Calculated properties

We ran DD-PBE0 on HSE06 geometries on the Os_Si defect in α-quartz SiO₂ (charge +2, spin 1, about C2 symmetry, nucleus: Si with 4 O at 1.58 to 1.74 Å, 3.25 Å from the atom with the most spin, mean of 2 alike) (remark: the ground state is unsure; the isotropic part lacks core polarization) and found that its isotropic HFCC of ²⁹Si is -4.26 MHz and its anisotropic part b of the silicon-29 hyperfine interaction (where A∥ = a + 2b) is -0.99 MHz.